Calculated properties

trigonal Rh12Y2Si7 in P-3 was studied in r²SCAN, where its average Y Bader charge equals 1.82 e, its average Rh Bader charge equals -0.76 e and its average Si Bader charge equals 0.79 e. CaMn(CO3)2 in R-3 was studied in r2SCAN+U, where its average Ca Bader charge equals 1.67 e, its average Mn Bader charge equals 1.62 e, its average C Bader charge equals 2.37 e and its average O Bader charge equals -1.34 e. Within r²SCAN, cubic AlMoMn2 in Fm-3m is found to have an average Mn Bader charge of -0.09 e, an average Mo Bader charge of -0.35 e and an average Al Bader charge of 0.53 e. Within r²SCAN, monoclinic Al2AuLa8 in C2/m is found to have an average La Bader charge of 0.68 e, an average Au Bader charge of -2.06 e and an average Al Bader charge of -1.67 e.